First-principles data

Mo3Si (space group Pm-3n), Ga migration by the vacancy mechanism, on Mo's site, paired with a vacancy of Mo
functional: RPBE on r²SCAN geometries
remark: not checked against measurements; an upper bound; activation energies built on it missed their lab check
migration barrier (in all three dimensions): 2.27 eV
top of the highest hop in which the guest moves (above the lowest guest-vacancy pair): 0.95 eV

Si0.5Ge0.5(100)-(2×1):H with one H per dimer atom, Zn atom (in CH3Zn; bonded to C, and to Ge of the surface) of reacted ZnMe2 (split into CH3Zn (on Ge) and CH3 (on Si)), surface coverage 0.82 nm⁻²
functional: PBEsol ΔSCF on r²SCAN+rVV10 geometries
remark: its lab check passed, but had no case like this; one random arrangement of the alloy; its calibration, in a metal, may not carry over; other products may be lower
core-level Zn 2p3/2 binding energy (from the vacuum level of the adsorbate-free surface, calibrated to one measured line): 1027.17 eV

interstitial Ag atom in OSG (SiCOH) with two methyl groups per three Si atoms, EF = Eg/2 above the VBM
functional: r²SCAN+rVV10 on r²SCAN geometries
remark: not checked against measurements; the glass is a bond-switching model
most stable charge state: 1 e

glassy Sc2O3, one N2 molecule, at one cell's bottleneck, in a ring of 5 Sc and 5 O atoms, centred 1.62 Å from the nearest atom of the undisturbed glass, closest contact N to O 2.15 Å
functional: r²SCAN+rVV10
remark: not checked against measurements; a learned potential made the glass; bonds of the glass change; for the intact gas, which may also react with the glass; the gas is partly an ion, which semilocal DFT favours; a lower path may be missing
barrier to permeation (highest point of the easiest path through the glass, relative to the free gas): 4.12 eV
barrier to diffusion (highest point of the easiest path through the glass, relative to the lowest site): 3.07 eV
zero-point correction to the barrier to permeation: 0.07 eV

unmodified iridium (111), ordered monolayer of the alcohol C12H26O (R-OH → RO* + ½ H2, R = dodecyl), areal density 5.24 nm⁻², 1-molecule supercell
functional: r²SCAN+rVV10 on rev-vdW-DF2 geometries
remark: not checked against measurements
work function of the uncoated surface: 5.64 eV

tetragonal ZrSiO4 (space group I41/amd, No. 141), missing zirconium atom (v_Zr), N↑ − N↓ equivalent to 2 μB at q = +2 and 1 μB at q = +1
functional: r²SCAN + one-dimensional multiphonon theory with HSE06 coupling
remark: the spin is unsure; from an extrapolated curve; depends on where the coupling is taken; such values missed their lab check badly, and real capture can be far faster
direct multiphonon capture cross-section at 300 K (hole capture at charge +1): 2e-20 cm²

layered hexagonal (held flat) AlN with Ca on 8.33% of the cation sites and Hf on 8.33% of the cation sites, clamped to the wurtzite phase's (0001) plane at -2% biaxial strain, one quasi-random Al40Ca4Hf4N48 cell
functional: r²SCAN+rVV10
remark: not checked against measurements
lattice constant a: 3.139 Å
lattice constant c: 4.702 Å

reactant complex of the gas-phase abstraction Al(CH3CH(CH3)O)(CH3)2 + CF3 → Al(CH3C(CH3)O)(CH3)2 + CHF3, total electron spin 1/2
functional: r²SCAN-D4//ωB97X-D3(BJ)
remark: not checked against measurements
enthalpy at 298 K relative to the separated reactants: -18.6 kJ/mol